Calculated properties

CaLa5In6 in Cmmm / r2SCAN / N_3d(E$_{F}$) of Ca in states/(eV·Ca atom) 0.26 / N_5d(E$_{F}$) of La in states/(eV·La atom) 0.68 / N_4f(E$_{F}$) of La in states/(eV·La atom) 0.078 / N_5s(E$_{F}$) of In in states/(eV·In atom) 0.038 / N_5p(E$_{F}$) of In in states/(eV·In atom) 0.28
ordered Ba$_{0.5}$Sr$_{0.5}$Sn$_{2}$ in F$\bar{4}$3m, #216 / r2SCAN / N_5d(E$_{F}$) of Ba in states/(eV·Ba atom) 0.056 / N_4d(E$_{F}$) of Sr in states/(eV·Sr atom) 0.025 / N_5s(E$_{F}$) of Sn in states/(eV·Sn atom) 0.023 / N_5p(E$_{F}$) of Sn in states/(eV·Sn atom) 0.073
CaYIn$_{2}$Te$_{4}$ in P2/m, #10 / r2SCAN+rVV10 / N_3d(E$_{F}$) of Ca in states/(eV·Ca atom) 0.32 / N_4d(E$_{F}$) of Y in states/(eV·Y atom) 0.37 / N_5s(E$_{F}$) of In in states/(eV·In atom) 0.68 / N_5p(E$_{F}$) of In in states/(eV·In atom) 0.034 / N_5s(E$_{F}$) of Te in states/(eV·Te atom) 0.016 / N_5p(E$_{F}$) of Te in states/(eV·Te atom) 0.33
Ag$_{12}$Ga$_{6}$Al in R$\bar{3}$, #148 / r2SCAN / N_4d(E$_{F}$) of Ag in states/(eV·Ag atom) 0.052 / N_4s(E$_{F}$) of Ga in states/(eV·Ga atom) 0.10 / N_4p(E$_{F}$) of Ga in states/(eV·Ga atom) 0.36 / N_3p(E$_{F}$) of Al in states/(eV·Al atom) 0.54
NdNiGe$_{3}$ in Cmmm, #65 / r2SCAN / N_5d(E$_{F}$) of Nd in states/(eV·Nd atom) 0.42 / N_3d(E$_{F}$) of Ni in states/(eV·Ni atom) 0.33 / N_4s(E$_{F}$) of Ge in states/(eV·Ge atom) 0.019 / N_4p(E$_{F}$) of Ge in states/(eV·Ge atom) 0.15
Rh$_{3}$Zn$_{2}$Ga in P$\bar{3}$m1, #164 / r2SCAN / N_4d(E$_{F}$) of Rh in states/(eV·Rh atom) 0.48 / N_3d(E$_{F}$) of Zn in states/(eV·Zn atom) 0.018 / N_4s(E$_{F}$) of Ga in states/(eV·Ga atom) 0.033 / N_4p(E$_{F}$) of Ga in states/(eV·Ga atom) 0.16
Ir$_{5}$PtAl$_{6}$ in Cmmm, #65 / r2SCAN / N_5d(E$_{F}$) of Ir in states/(eV·Ir atom) 0.32 / N_5d(E$_{F}$) of Pt in states/(eV·Pt atom) 0.16 / N_3p(E$_{F}$) of Al in states/(eV·Al atom) 0.097
La4Ni2Cu in Cc / r2SCAN / N_5d(E$_{F}$) of La in states/(eV·La atom) 0.94 / N_4f(E$_{F}$) of La in states/(eV·La atom) 0.095 / N_3d(E$_{F}$) of Ni in states/(eV·Ni atom) 0.26 / N_3d(E$_{F}$) of Cu in states/(eV·Cu atom) 0.083
Sc2Mg2Ag3 in R-3m / r2SCAN / N_3d(E$_{F}$) of Sc in states/(eV·Sc atom) 0.99 / N_4d(E$_{F}$) of Ag in states/(eV·Ag atom) 0.047
YRu2Si2 in I4/mmm / r2SCAN / N_4d(E$_{F}$) of Y in states/(eV·Y atom) 0.54 / N_4d(E$_{F}$) of Ru in states/(eV·Ru atom) 0.48 / N_3p(E$_{F}$) of Si in states/(eV·Si atom) 0.17
Y4RuCu2Zn in R-3m / r2SCAN / N_4d(E$_{F}$) of Y in states/(eV·Y atom) 0.77 / N_4d(E$_{F}$) of Ru in states/(eV·Ru atom) 0.43 / N_3d(E$_{F}$) of Cu in states/(eV·Cu atom) 0.14 / N_3d(E$_{F}$) of Zn in states/(eV·Zn atom) 0.014
Mg$_{3}$Au$_{4}$Ge in R$\bar{3}$m, #166 / r2SCAN / N_5d(E$_{F}$) of Au in states/(eV·Au atom) 0.060 / N_4s(E$_{F}$) of Ge in states/(eV·Ge atom) 0.087 / N_4p(E$_{F}$) of Ge in states/(eV·Ge atom) 0.46